First-principles data

## B2H6 adsorbed on α-quartz SiO2(0001) with 9.7 geminal silanols per nm², coverage 0.70 per nm², intact
ωB97M-V//r2SCAN+rVV10 results
remark: the same calculation in r2SCAN+rVV10 missed its lab check
adsorbate binding energy Eb (more negative = stronger binding): -0.26 eV

## Me3Al on the unpassivated Cu(100) surface, coverage 0.99 × 10¹⁴ cm⁻², molecular state
rev-vdW-DF2 results
remark: the same calculation in r2SCAN+rVV10 missed its lab check; counts from the monomer, though the vapour can be largely dimers
adsorbate binding energy Eb (more negative = stronger binding): -0.99 eV

## W(CO)6 on clean MgO(100), coverage 0.71 × 10¹⁴ cm⁻², molecular state
HSE06-D3//r2SCAN+rVV10 results
remark: not checked against measurements
adsorbate binding energy Eb (more negative = stronger binding): -0.89 eV

## H2 adsorbed on Rh(111) precovered with 2.0 CH2CHCH2 per nm², 1.01 nm² cell
rev-vdW-DF2 results
remark: this method missed its lab check on clean surfaces; it may split as it lands
adsorption energy ΔE_ads (exothermic negative): -0.39 eV
change in adsorption energy relative to the clean surface (positive = weaker binding): 0.08 eV

## HBr adsorbed on the Mo(110) surface precovered with 3.6 × 10^14 Br atoms/cm², in-plane cell area 1.12 nm²
optB88-vdW//rev-vdW-DF2 results
remark: the same calculation in rev-vdW-DF2 missed its lab check on clean surfaces
adsorption energy ΔE_ads (exothermic negative): -0.53 eV
change in adsorption energy relative to the clean surface (positive = weaker binding): -0.03 eV

## HNMe2 adsorbed on 4H-SiC(0001), with one OH on each top Si atom, coverage 1.02 per nm², intact
rev-vdW-DF2//r2SCAN+rVV10 results
remark: not checked against measurements; an idealized termination
adsorbate binding energy Eb (more negative = stronger binding): -0.63 eV

## Si(OEt)4 adsorbed on bare Si(100), with buckled dimers (p(2×2)), coverage 0.85 per nm², intact
rev-vdW-DF2//r2SCAN+rVV10 results
remark: the same calculation in r2SCAN+rVV10 missed its lab check; at best metastable, as a reacted form is lower in r2SCAN+rVV10
adsorbate binding energy Eb (more negative = stronger binding): -1.48 eV

## Ir(acac)(CO)2 on Ir(111), acac: acetylacetonate
optB88-vdW//rev-vdW-DF2 results
remark: the same calculation in rev-vdW-DF2 missed its lab check
adsorption energy ΔE_ads (exothermic negative): -3.00 eV
E_form using solid Ir and CH4, H2O and H2 gases as references: 6.32 eV

## NH2 on clean GaN(10-10), coverage 1.01 × 10¹⁴ cm⁻², molecular state
r2SCAN+rVV10 results
remark: not checked against measurements
adsorbate binding energy Eb (more negative = stronger binding): -2.20 eV

## NiCp(NO) adsorbed on Ni/Si-terminated NiSi(010) (axes b < a < c)
rev-vdW-DF2 results
remark: this method missed its lab check
adsorption energy ΔE_ads (exothermic negative): -2.83 eV
formation energy E_f with respect to solid nickel and gaseous CH4, NH3, H2O and H2: 6.36 eV

## Co(CO)3(NO) on a (2×2)-O overlayer at hcp hollows on Ru(0001), θ_O = 1/4 ML, coverage 0.99 × 10¹⁴ cm⁻², molecular state
rev-vdW-DF2 results
remark: not checked against measurements
adsorbate binding energy Eb (more negative = stronger binding): -3.10 eV

## Mo((CH3)3CN)2(N(CH3)2)2 adsorbed on Si-terminated Mo3Si(110)
rev-vdW-DF2 results
remark: this method missed its lab check
adsorption energy ΔE_ads (exothermic negative): -3.11 eV
E_form using solid Mo and CH4, NH3 and H2 gases as references: 7.41 eV

## CH3CH2CH3 adsorbed on Si-terminated MnP-type RhSi(011) (axes b < a < c)
rev-vdW-DF2 results
remark: this method missed its lab check
adsorption energy ΔE_ads (exothermic negative): -0.36 eV
E_form using CH4 gas and H2 gas as references: 0.97 eV

## cyclo[CH(SiCl3)CHCHCHCH](ads) on Si-terminated MoSi2(10-11) (hexagonal phase)
r2SCAN+rVV10//rev-vdW-DF2 results
remark: the same calculation in rev-vdW-DF2 missed its lab check
adsorption energy ΔE_ads (exothermic negative): -1.56 eV
formation energy relative to HCl(g), SiH4(g), CH4(g) and H2(g): 2.52 eV

## CH3NC(CH3)NCH2 on Co/Si-terminated CoSi(100) with 6.8 preadsorbed SiCl per nm², in-plane cell area 1.17 nm²
RPBE//rev-vdW-DF2 results
remark: the same calculation in rev-vdW-DF2 missed its lab check on clean surfaces; the layer rearranges into a higher form than its reference, and a lower one may exist; an adsorbed state may be short-lived; the layer has a lower arrangement that the search missed
adsorption energy ΔE_ads (exothermic negative): 0.50 eV
change in adsorption energy relative to the clean surface (positive = weaker binding): 2.32 eV

## Hf(MeCp)2Me(OMe) adsorbed on β-Si3N4(0001) with 6.0 NH2 and 6.0 NH per nm², coverage 0.67 per nm², intact
r2SCAN+rVV10 results
remark: not checked against measurements
adsorbate binding energy Eb (more negative = stronger binding): -0.83 eV

## Si2Cl6 adsorbed on the fluorinated m-ZrO2(-111) surface with a surface F density of 18.0 nm⁻², coverage 0.75 × 10¹⁴ cm⁻², molecular state
rev-vdW-DF2//r2SCAN+rVV10 results
remark: not checked against measurements; the surface is metastable, as it has a lower form
adsorbate binding energy Eb (more negative = stronger binding): -0.42 eV

## atomic N adsorbed on bare C54-TiSi2(001), surface concentration 0.64E14 cm-2
RPA@PBEsol//r2SCAN+rVV10 results
remark: not checked against measurements; the thin slab distorts; the surface is metastable, as it has a lower form
adsorbate binding energy Eb (more negative = stronger binding): -6.38 eV

## atomic O adsorbed on graphite(0001), surface concentration 0.77E14 cm-2
rev-vdW-DF2//r2SCAN+rVV10 results
remark: not checked against measurements
adsorbate binding energy Eb (more negative = stronger binding): -2.09 eV
Ead referenced to 0.5 O2: 0.99 eV

## CF3COOH adsorbed on bare RuO2(110), coverage 0.85 per nm², intact
r2SCAN+rVV10 results
remark: this method missed its lab check; the slab's magnetism is unchecked; the slab's magnetism is probably much exaggerated; at best metastable, as a reacted form is lower in r2SCAN+rVV10
adsorbate binding energy Eb (more negative = stronger binding): -1.44 eV

## SiHMe3 adsorbed on a free monolayer of h-BN, coverage 0.74 × 10¹⁴ cm⁻², molecular state
r2SCAN+rVV10 results
remark: not checked against measurements
adsorbate binding energy Eb (more negative = stronger binding): -0.30 eV

## atomic Br adsorbed on hydroxylated anatase TiO2(001), with 4.7 terminal OH per nm², coverage 0.78 per nm²
HSE06-D3//r2SCAN+rVV10 results
remark: not checked against measurements; the real surface's reconstruction is left out
adsorbate binding energy Eb (more negative = stronger binding): -0.51 eV
Ead referenced to 0.5 Br2: 0.64 eV

## HCHO adsorbed on TiN(111), with a full layer of NH in the places of the next N, coverage 1.08 per nm², intact
vdW-DF2 results
remark: not checked against measurements; an idealized termination
adsorbate binding energy Eb (more negative = stronger binding): -0.24 eV

## adsorbed CH2NH on Si-terminated CoSi2(111)
RPBE//rev-vdW-DF2 results
remark: the same calculation in rev-vdW-DF2 missed its lab check
adsorption energy ΔE_ads (exothermic negative): -0.89 eV
formation energy w.r.t. CH4(g) + NH3(g) + H2(g): 1.57 eV

## SiH2Cl2/Ge(100) adsorption system, bare p(2×2) substrate with buckled dimers, coverage 0.78 × 10¹⁴ cm⁻², molecular state
HSE06-D3//r2SCAN+rVV10 results
remark: the same calculation in r2SCAN+rVV10 missed its lab check; at best metastable, as a reacted form is lower in r2SCAN+rVV10
adsorbate binding energy Eb (more negative = stronger binding): -0.60 eV

## ZnEt2 adsorbed on hydroxylated monoclinic HfO2(-111), with 2.3 terminal OH, 2.3 bridging OH and 2.3 H2O per nm², coverage 0.76 × 10¹⁴ cm⁻², molecular state
HSE06-D3//r2SCAN+rVV10 results
remark: not checked against measurements
adsorbate binding energy Eb (more negative = stronger binding): -1.06 eV

## CO adsorbed on the hydroxylated (10-10) surface of wurtzite ZnO carrying 3.0 terminal OH, 3.0 bridging OH and 3.0 H2O per nm², coverage 0.75 × 10¹⁴ cm⁻², molecular state
RPBE-D3//r2SCAN+rVV10 results
remark: not checked against measurements; at best metastable, as a reacted form is lower in r2SCAN+rVV10
adsorbate binding energy Eb (more negative = stronger binding): -0.20 eV

## clean alpha-phase MoO3(010) substrate after H2O adsorption, coverage 0.77 × 10¹⁴ cm⁻², molecular state
r2SCAN+rVV10 results
adsorbate binding energy Eb (more negative = stronger binding): -0.37 eV

## Ir(acac)3 adsorbed on Al/Ir-terminated IrAl(110), acac: acetylacetonate
RPBE//rev-vdW-DF2 results
remark: the same calculation in rev-vdW-DF2 missed its lab check
adsorption energy ΔE_ads (exothermic negative): 1.34 eV
E_form using solid Ir and CH4, H2O and H2 gases as references: 21.55 eV

## SiMe3(NMe2) adsorbed on a free monolayer of MoS2, with one top S in 16 missing, coverage 0.72 × 10¹⁴ cm⁻², molecular state
HSE06-D3//r2SCAN+rVV10 results
remark: not checked against measurements
adsorbate binding energy Eb (more negative = stronger binding): -0.83 eV

## AlH2I adsorbed on the Al-terminated θ-CuAl2(001) surface
optB88-vdW//rev-vdW-DF2 results
remark: the same calculation in rev-vdW-DF2 missed its lab check
adsorption energy ΔE_ads (exothermic negative): -1.89 eV
formation energy w.r.t. Al(s) + HI(g) + H2(g): -2.14 eV

## cyclo[CH2CH2CH2CH2CHCH] adsorbed on Al-terminated γ-TiAl(110)
optB88-vdW//rev-vdW-DF2 results
remark: the same calculation in rev-vdW-DF2 missed its lab check
adsorption energy ΔE_ads (exothermic negative): -0.64 eV
E_form using CH4 gas and H2 gas as references: 4.57 eV